{"formula": "a-HfO2 with a surface OH coverage of 6.7 per nm²", "case": "reaction Hf(NMe2)4 → HfC8H24N4(H)* (in which the surface's O-H bond parts, with what it took from the surface in brackets; Hf(NMe2)4 = tetrakis(dimethylamido)hafnium) at a full inhibitor layer of 1,2-ethanedithiol (bound by ethanedithiol + OH* → C2H5S2* + H2O; 3.3 per nm²), less one molecule per cell,, 1.19 nm² supercell", "xc": "HSE06-D3(BJ)//r2SCAN+rVV10", "remark": "not checked against measurements; from a constrained structure, not a true saddle; one patch of a glass that a learned potential made", "transition-state energy referenced to the reactants at infinite separation [eV]": -1.33}
{"formula": "amorphous Al2O3 with 7.2 OH per nm²", "case": "reaction O-H* + MoCl5 → O-MoCl4* + HCl at a full inhibitor layer of octylphosphonic acid (bound by OctPO3H2 → OctPO3H2*; 4.5 per nm²), less one molecule per cell,, 1.11 nm² cell", "xc": "optB88-vdW//r2SCAN+rVV10", "remark": "not checked against measurements; from a constrained structure, not a true saddle; one patch of a glass that a learned potential made; the reference layer relaxed to a lower form; the slab has a lower form; the true top may be higher", "transition-state energy referenced to the reactants at infinite separation [eV]": 0.10, "Ea from the adsorbed state [eV]": 1.37, "ETS(inhibited) − ETS(uninhibited), each at its best site [eV]": 1.33}